Simulation summary

adsorbate-free MgO(100), ligand transfer O* + CCl4 → O-CCl3* + Cl*, which hands Cl to a top Mg atom (originally bonded to 5 O), 1.41 nm^2 surface supercell by RPBE//r²SCAN+rVV10 (remark: not checked against measurements; a lower path may exist; a structure isn't fully relaxed; its electronic state is in doubt; the ligand ends on another atom; the saddle may be that of another motion) -> reaction barrier with respect to the adsorbed reactant 1.54 eV, ETS − E_separated reactants 1.82 eV, Eb,rev 2.18 eV, overall barrier height, max(Ej − Ei) for state j after state i 1.82 eV
RuAl(110) slab with one Cl atom substituted at the Ru site 2.1 Å below its Al/Ru-terminated surface by r²SCAN+rVV10 on rescaled rev-vdW-DF2 geometries (remark: the same calculation in rev-vdW-DF2 missed its lab check on pure metals; the slab may have a lower magnetic state) -> formation energy of substitutional Cl on the Ru site relative to HCl(g) − 1/2 H2(g) and Ru(s) 3.46 eV, segregation energy relative to the equivalent site 4.2 Å below the surface (negative if this site is favored) -0.09 eV
germanium (100) surface, 2×1 dimer reconstruction, with one hydrogen atom on each dimer atom, reaction Ge-H* + SiH4 → Ge-SiH3* + H2, 1.28 nm² slab cell, gas phase at 10 Pa by transition-state theory on optB88-vdW//r²SCAN+rVV10 (remark: r2SCAN+rVV10 missed its lab check on sticking probabilities; other bonds change too) -> Arrhenius activation energy of the reaction from the adsorbed state at 250 °C 1.54 eV, log10 of the first-order rate constant for reaction of the adsorbed species, in s⁻¹, at 250 °C -3.1, lg(k_rev/s⁻¹), T = 250 °C -7.6, log10 of the reactive sticking probability at 250 °C -15.4
a-SiO2 with a surface OH coverage of 4.1 per nm², tricarbonyl(trimethylenemethane)ruthenium adsorbed on a full inhibitor layer of (3-aminopropyl)triethoxysilane (bound by APTES + H* → SiC7H18NO2* + C2H6O; 1.4 per nm²), less one molecule per cell,, 1.45 nm² slab cell, gas phase at 10 Pa by transition-state theory on ωB97M-V//r²SCAN+rVV10 (remark: not checked against measurements; one patch of a glass that a learned potential made; the slab has a lower form; with estimated vibrations) -> base-10 logarithm of the equilibrium fractional coverage of the intact adsorbate at 250 °C, without reactions -6.8
two-atom system of uncharged Cl and Ir in free space, lowest-lying state found, central collision (b = 0), energy in the centre-of-mass frame by scalar-relativistic r²SCAN (remark: not checked against measurements) -> distance of closest approach at 300 eV 0.832 angstrom, distance of closest approach at 1000 eV 0.599 angstrom, distance of closest approach at 3000 eV 0.423 angstrom
Rh (#225), constant hydrostatic P = −2 GPa, tension ∥ [111], other σij relaxed, σ and ε referenced to the state under P alone by r2SCAN (remark: run without spin, though a magnetic state lies lower at the highest stress) -> strain perpendicular to both the pulling direction and [1-10] at 1% axial extension -0.2 %, strain perpendicular to both the pulling direction and [1-10] at 2.5% axial extension -0.5 %, strain perpendicular to both the pulling direction and [1-10] at 5% axial extension -0.9 %, strain perpendicular to both the pulling direction and [1-10] at 7.5% axial extension -1.3 %
a-Si3N4 slab terminated by NH2 (4.3 nm⁻²) and NH (4.3 nm⁻²), reaction iPrOH → OiPr* + H* (by O-H scission, opening one of the surface's Si-N bonds; iPrOH = isopropanol), 1.16 nm² slab cell, gas phase at 10 Pa by transition-state theory on optB88-vdW//r²SCAN+rVV10 (remark: r2SCAN+rVV10 missed its lab check on sticking probabilities; its edge-sharing tetrahedra may be unusually reactive; one patch of a glass that a learned potential made; the product can fall back, so it assumes a further step that takes 1 s; the slab has a lower form) -> lg(r_net / s⁻¹) per site, competing pathways excluded, T = 150 °C -5.3, lg(r_net / s⁻¹) per site, competing pathways excluded, T = 250 °C -4.5, lg(r_net / s⁻¹) per site, competing pathways excluded, T = 350 °C -4.4, lg(r_net / s⁻¹) per site, competing pathways excluded, T = 450 °C -5.4
electron-induced loss of a singly charged fluorine cation from gas-phase SnF(NH2)2 leaving neutral Sn(NH2)2 and 2 free electrons by PBE0-D3(BJ)//ωB97X-D3(BJ) (remark: not checked against measurements) -> 0 K thermochemical threshold energy 20.58 eV
an O vacancy holding one H in amorphous Ga-Zn oxide (Ga:Zn = 2:1), charge 0, with H bonded to Zn at 1.71 Å, Ga at 1.84 Å, and 2.46 Å from the nearest O by r2SCAN (remark: a learned potential made the glass) -> QTAIM charge of H -0.46 e
gaseous WMe5⁺, singlet, cation of: pentamethyltungsten by r²SCAN-D4//ωB97X-D3(BJ) -> electronic energy of the triplet state with respect to the singlet state 0.72 eV
bare monoclinic HfO2(-111), surface Hf atom (bonded to 6 O, and to O of the adsorbate; 1.3 Å below the adsorbate-free surface's top heavy atom; one of 2 alike) beside reacted HCOOH (split into CHO2 (on Hf) and H (on O)), coverage 0.76 per nm² by r²SCAN on r²SCAN+rVV10 geometries (remark: other products may be lower) -> Bader charge on Hf in the ground state 2.66 e, Bader charge on Hf in the core-hole state, including the charge of the hole 2.80 e, range (max − min) of Hf 4f7/2 shifts over like atoms in the initial-state approximation 0.13 eV
two-atom system of uncharged Ba and Pb in free space, lowest-lying state found, central collision (b = 0), energy in the centre-of-mass frame by scalar-relativistic Hartree-Fock (remark: not checked against measurements) -> distance of closest approach at 300 eV 1.068 angstrom, distance of closest approach at 1000 eV 0.798 angstrom, distance of closest approach at 3000 eV 0.584 angstrom
aqueous oxidation of the Si-C bond of Si(OH)3-CH3 (a cluster model of a low-k organosilicate) by peracetic acid, explicit solvation by 3 extra H2O, etchant conc. 1 M, nonconcerted oxidation, alternate mechanism to the lowest found by LC-ωPBE-D3(BJ)/SMD//B3LYP-D4 (remark: this method missed its lab check; a structure keeps a stray imaginary mode) -> free energy of activation ΔG_act (25 °C, max. rise from reactants or any prior minimum) 190.9 kJ mol⁻¹
gas-phase reaction BCl2(NHiPr) → BCl2(NH2) + propene by r²SCAN-D4//PBE0-D3(BJ) (remark: not checked against measurements) -> ΔH(298 K) of reaction 76.5 kJ mol⁻¹
SiMe3F adsorbed on Ir(111), with a quarter layer of O in fcc hollows (2×2), not dissociated, surface concentration 0.98E14 cm-2 by r²SCAN+rVV10 -> distortion energy of the surface on adsorption 0.02 eV, energy cost of distorting the adsorbate from its free geometry to its adsorbed geometry 0.04 eV, adsorbate-surface interaction energy relative to the deformed fragments -0.78 eV, Ec^nl contribution to E_ads -0.43 eV
AlMe3 adsorbed on bare Re(0001), coverage 0.95 per nm², intact by rev-vdW-DF2 (remark: the same calculation in r2SCAN+rVV10 missed its lab check; counts from the monomer, though the vapour can be largely dimers) -> adsorption energy, defined as E(adsorbate/surface) − E(surface) − E(free adsorbate) -1.80 eV
melt-quenched amorphous InGaZnO4 (quench rate 3 K/ps), In atom (with a share of the trapped electrons; neighbours O at 2.09, 2.22, 2.32 and 2.33 Å; nearest metal Zn at 2.49 Å; 3.37 Å from the defect) at interstitial H (charge -1; as a hydroxyl; nearest metals Ga at 2.3 Å, Zn at 2.5 Å, Zn at 2.6 Å, In at 3.0 Å and Zn at 3.1 Å) by r2SCAN (remark: a learned potential made the glass; it may ionize in a larger cell; metals trap two of the electrons, and in HSE06 such forms are almost never as stable as charge +1) -> defect-induced increase in the s-electron population of the atom's sphere 0.25
clean Ru(0001) surface, reaction MoCl5 → MoCl5* (between the inhibitors) at a full inhibitor layer of ethanol (bound by EtOH → C2H5O* + ½ H2; 5.7 per nm²), 1.57 nm² slab cell, gas phase at 10 Pa by transition-state theory on optB88-vdW//r²SCAN+rVV10 (remark: not checked against measurements; from a constrained structure, not a true saddle; the adsorbed precursor is ionized, so this holds only at about one per cell; the inhibitors move aside, over an unknown barrier; the top may be a constrained point on the way into the layer; with estimated vibrations) -> Arrhenius activation energy of the reaction from the adsorbed state at 400 °C 0.41 eV, log10 of the first-order rate constant for reaction of the adsorbed species, in s⁻¹, at 400 °C 9.1
clean W(110) surface, reaction HfCl4 → HfCl3* + Cl* at a full inhibitor layer of diethyl disulfide (bound by Et2S2 → 2 C2H5S*; 2.7 per nm²), less one molecule per cell,, simulation cell cross-section 1.48 nm² by r²SCAN+rVV10 (remark: the inhibitors move aside, over an unknown barrier) -> Bader partial charge on the reacting W atom in the transition-state structure 0.09 e, Bader partial charge on the reacting Hf atom in the transition-state structure 2.02 e, Bader partial charge on the reacting Cl atom in the transition-state structure -0.66 e
the gas-phase ligand exchange Ru(Me-amd)2(CO)2 + SiH2Cl2 → Ru(Me-amd)Cl(CO)2 + SiH2ClN(C(CH3)(NCH3))(CH3), Me-amd: N,N'-dimethylacetamidinate by transition-state theory with Eckart tunneling on PBE0-D3(BJ)//ωB97X-D3(BJ) (remark: not checked against measurements; overstated, as the saddle lies below the reactants) -> log10 of the bimolecular rate constant in cm³/(molecule·s) at 100 °C (high-pressure limit) -19.1, log10 of the bimolecular rate constant in cm³/(molecule·s) at 200 °C (high-pressure limit) -18.6, log10 of the bimolecular rate constant in cm³/(molecule·s) at 300 °C (high-pressure limit) -18.1, log10 of the bimolecular rate constant in cm³/(molecule·s) at 400 °C (high-pressure limit) -17.8
Re at the Mo Σ3 (111) symmetric tilt GB with [1-10] tilt axis (bcc), areal solute density 1/0.69 nm⁻² by r2SCAN (remark: this method missed its lab check) -> solute segregation energy to the lowest-energy site from a substitutional site in bulk Mo (negative if bound) -0.48 eV
amorphous GaZnO_x (Ga/Zn = 1/5), O atom (bonded to 4 Zn; 3.08 Å from the defect) at an O vacancy holding one H (charge +1; as H on metal; the missing O was bonded to 4 Zn; nearest metals Zn at 1.8 Å, Zn at 1.9 Å, Zn at 1.9 Å, Zn at 2.7 Å and Ga at 3.8 Å) by r2SCAN (remark: such values missed their lab check; a learned potential made the glass; the sign means little, as η is near 1) -> ¹⁷O quadrupolar coupling constant C_Q -1.78 MHz, quadrupole asymmetry parameter η 1
gaseous SnCl2(NH2)2⁺, doublet, cation of: diamidodichlorotin by ωB97X-D3(BJ) -> ZPE 1.420 eV
reactant complex of the gas-phase oxidative addition Ir(C2H4)Cp + CH3CH2I → Ir(C2H4)(C2H5)CpI, multiplicity = 1 by PW6B95-D3(BJ)//ωB97X-D3(BJ) (remark: not checked against measurements) -> enthalpy minus the summed enthalpies of the isolated reactants, all at 298 K -100.8 kJ mol⁻¹
sinoite (Si2N2O), O_N, charge 0, spin 1/2, about C1 symmetry, nucleus: Si with 1 O at 1.62 Å and 2 N at 1.75 Å, with the most spin by PBEsol on HSE06 geometries (remark: this charge is never the stable one) -> spin-up minus spin-down electron count in the atom's Voronoi cell 0.596 electrons
gaseous Nb, name: niobium atom by ωB97M-V//ωB97X-D3(BJ) (remark: not checked against measurements; an atom's spin-orbit lowering may be too small) -> adiabatic electron affinity 0.70 eV
(0001)-oriented GaN with three-quarters of a monolayer of fluorine atoms, referenced to the topmost gallium layer, surface N atom (bonded to 4 Ga; 2.6 Å below the surface's top heavy atom; one of 5 alike) by r²SCAN on r²SCAN+rVV10 geometries (remark: the slab has an unscreened polarization field) -> Bader charge on N in the ground state -1.60 e, Bader charge on N in the core-hole state, including the charge of the hole -1.34 e
zinc-blende BP (F-43m), interstitial Cu, charge +1, no free-carrier scattering, 1e20 defects/cm³ by PBEsol (partly with r²SCAN force constants) + T-matrix and Boltzmann transport (remark: the same calculation in r2SCAN missed its lab check on dopants that give free carriers) -> phonon thermal conductivity at 300 K with mean free paths limited to 20 nm by boundary scattering 28.3 W/m-K, phonon thermal conductivity at 300 K with mean free paths limited to 100 nm by boundary scattering 67.0 W/m-K, phonon thermal conductivity at 300 K with mean free paths limited to 1000 nm by boundary scattering 113 W/m-K
Mo-for-Ni substitution at the Σ5 (310)[001] symmetric tilt grain boundary in NiAl of CsCl type, Ni-site substitution at the site of greatest compression, GB area per solute 0.78 nm² by r2SCAN (remark: not checked against measurements) -> impurity segregation energy with respect to a substitutional lattice site in bulk NiAl (negative if bound) -0.18 eV
4H-SiC, Mo_Si, 4H structure, k site of the Si sublattice, charge state 0, 2S = 2, directional average by HSE06 (partly with r²SCAN force constants) + T-matrix and Boltzmann transport (remark: the same calculation in r2SCAN missed its lab check; leaves out scattering by the defect's spin or reorientation; from a small supercell, whose images affect the defect strongly) -> threshold defect concentration (10% decrease in lattice thermal conductivity κ_lat, 300 K) 1.3e+18 cm⁻³, threshold defect concentration (50% decrease in lattice thermal conductivity κ_lat, 300 K) 4.3e+19 cm⁻³
two-atom system of uncharged Te and Au in free space, in the lowest electronic state located by scalar-relativistic r²SCAN -> energy separation of the two lowest-lying electronic configurations found at an internuclear distance of 0.4 Å 0.57 eV, energy separation of the two lowest-lying electronic configurations found at an internuclear distance of 0.5 Å 0.58 eV, energy separation of the two lowest-lying electronic configurations found at an internuclear distance of 0.6 Å 0.14 eV, energy separation of the two lowest-lying electronic configurations found at an internuclear distance of 0.8 Å 0.10 eV, energy separation of the two lowest-lying electronic configurations found at an internuclear distance of 0.9 Å 0.57 eV, energy separation of the two lowest-lying electronic configurations found at an internuclear distance of 1.2 Å 0.75 eV
reaction Si3H8* → SiH3SiH2SiH2* + H* on Ru/Si-terminated CsCl-type RuSi(110) by r²SCAN+rVV10//rev-vdW-DF2 (remark: not checked against measurements; an adsorbate has partly split) -> reaction energy relative to isolated adsorbed species, without coadsorbate interactions 0.22 eV